DFT results

unsupported 5-cation-layer HfO2 (111) slab cleaved from the monoclinic P21/c phase, with 3 H2O taken up on each face per 49 Å² cell; r²SCAN+rVV10 (remark: not checked against measurements); tensile surface stress along the 7.26 Å in-plane lattice vector (compression negative) 1.88 N/m; diagonal component of the surface stress tensor perpendicular to the 7.26 Å lattice vector (tension taken as positive) -0.26 N/m; absolute shear surface stress along the 7.26 Å lattice vector 0.65 N/m